{"compound": "the reactant complex of the gas-phase silylation ReCl5 + SiH4 → Re(SiH3)Cl4 + HCl", "system": "triplet", "method": "r2SCAN-D4//ωB97X-D3(BJ) (ωB97X-V for some structures)", "remark": "not checked against measurements; strong spin-orbit coupling is left out", "enthalpy change from the free reactants at 298 K [kJ mol⁻¹]": -2.0}
{"compound": "intermediate of the gas-phase reaction RuCp2 + Si(OH)(OSiH3)3 → RuCp(OH) + Si(OSiH3)3(cyclo[CHCHCHCHCH])", "system": "singlet, with both the old and the new bonds; second reactant: a molecular model of a lone silanol; surface modeled: silica", "method": "ωB97M-V//ωB97X-D3(BJ)", "remark": "not checked against measurements", "enthalpy change from the free reactants at 298 K [kJ mol⁻¹]": 197.1}
{"compound": "intermediate of the gas-phase ligand exchange Co(Me-amd)2 + SiH2Cl2 → Co(Me-amd)Cl + SiH2ClN(C(CH3)(NCH3))(CH3)", "system": "quartet, with both the old and the new bonds; Me-amd: N,N'-dimethylacetamidinate", "method": "r2SCAN-D4//ωB97X-D3(BJ)", "remark": "not checked against measurements", "enthalpy change from the free reactants at 298 K [kJ mol⁻¹]": -58.3}
{"compound": "complex of Ga(C2H5)3 with atomic chlorine that precedes the gas-phase abstraction yielding Ga(C2H4)(C2H5)2 and HCl", "system": "total electron spin 1/2", "method": "r2SCAN-D4//ωB97X-D3(BJ)", "remark": "not checked against measurements", "enthalpy change from the free reactants at 298 K [kJ mol⁻¹]": -233.8}
{"compound": "product-side complex on the gas-phase ligand-exchange pathway from TiHBr3 + AlH3 to TiH2Br2 + AlH2Br", "system": "S = 0", "method": "ωB97M-V//ωB97X-D3(BJ)", "remark": "not checked against measurements", "enthalpy change from the free reactants at 298 K [kJ mol⁻¹]": -113.5}
{"compound": "intermediate complex in the ligand exchange TiI4 + Ga(CH3)3 → Ti(CH3)I3 + Ga(CH3)2I in the gas phase", "system": "S = 0, new bonds formed and old bonds not yet broken", "method": "r2SCAN-D4//ωB97X-D3(BJ)", "remark": "not checked against measurements", "enthalpy change from the free reactants at 298 K [kJ mol⁻¹]": 10.6}
{"compound": "the reactant complex of the gas-phase silylation MoO2(acac)2 + SiHCl3 → MoO2(SiCl3)(acac) + Hacac", "system": "singlet; Hacac: acetylacetone (enol), acac: acetylacetonate", "method": "ωB97M-V//ωB97X-D3(BJ)", "remark": "not checked against measurements", "enthalpy change from the free reactants at 298 K [kJ mol⁻¹]": -27.1}
{"compound": "reactant complex of the gas-phase protolysis Cu(P(CH3)3)(acac) + N2H4 → Cu(P(CH3)3)(NH2NH) + Hacac", "system": "singlet; Hacac: acetylacetone (enol), acac: acetylacetonate", "method": "r2SCAN-D4//ωB97X-D3(BJ)", "remark": "not checked against measurements", "enthalpy change from the free reactants at 298 K [kJ mol⁻¹]": -49.7}
{"compound": "the reactant complex of the gas-phase abstraction Pt(CH3)2(CO)2 + OH → Pt(CH2)(CH3)(CO)2 + H2O", "system": "doublet", "method": "ωB97M-V//ωB97X-D3(BJ)", "remark": "not checked against measurements", "enthalpy change from the free reactants at 298 K [kJ mol⁻¹]": -50.5}
{"compound": "reactant complex of the gas-phase ligand exchange CoCl2 + SiH3N(CH3)2 → Co(N(CH3)2)Cl + SiH3Cl", "system": "spin quartet", "method": "PBE0-D3(BJ)//ωB97X-D3(BJ)", "remark": "not checked against measurements", "enthalpy change from the free reactants at 298 K [kJ mol⁻¹]": -114.3}
{"compound": "the product complex of the gas-phase silylation Co(Me-amd)2 + SiH4 → Co(Me-amd)(SiH3) + HMe-amd", "system": "quartet; HMe-amd: N,N'-dimethylacetamidine, Me-amd: N,N'-dimethylacetamidinate", "method": "r2SCAN-D4//ωB97X-D3(BJ)", "remark": "not checked against measurements", "enthalpy change from the free reactants at 298 K [kJ mol⁻¹]": -8.1}
{"compound": "complex of Al(C2H5)3 with atomic hydrogen that precedes the gas-phase abstraction yielding Al(CH3CH)(C2H5)2 and H2", "system": "total electron spin 1/2", "method": "PBE0-D3(BJ)//ωB97X-D3(BJ)", "remark": "not checked against measurements", "enthalpy change from the free reactants at 298 K [kJ mol⁻¹]": -74.0}
{"compound": "intermediate of the gas-phase ligand exchange Ru(CH3)Cp(CO)2 + Al(CH3)3 → Ru(CH3)2(CO)2 + Al(CH3)2Cp", "system": "S = 0, new bonds formed and old bonds not yet broken", "method": "PW6B95-D3(BJ)//ωB97X-D3(BJ)", "remark": "not checked against measurements", "enthalpy change from the free reactants at 298 K [kJ mol⁻¹]": 37.5}
{"compound": "pre-reactive complex for the protonolysis reaction Ru(NH2)2Cl2 + NH3 → Ru(NH2)3Cl + HCl in the gas phase", "system": "S = 0", "method": "ωB97M-V//ωB97X-D3(BJ)", "remark": "not checked against measurements", "enthalpy change from the free reactants at 298 K [kJ mol⁻¹]": -137.9}
{"compound": "gas-phase RhCl3 + GeH3 abstraction product complex before separation into RhCl2 and GeH3Cl", "system": "total electron spin 1/2", "method": "r2SCAN-D4//ωB97X-D3(BJ)", "remark": "not checked against measurements; a ground state's spin is unsure", "enthalpy change from the free reactants at 298 K [kJ mol⁻¹]": -264.2}
{"compound": "intermediate complex in the ligand exchange Co(CH2CHCH2)(CO)3 + SiCl4 → CoCl(CO)3 + SiCl3CH2CHCH2 in the gas phase", "system": "S = 0, its only reacting bonds being the original Co–C and the newly formed Co–Cl", "method": "PW6B95-D3(BJ)//ωB97X-D3(BJ)", "remark": "not checked against measurements", "enthalpy change from the free reactants at 298 K [kJ mol⁻¹]": 116.0}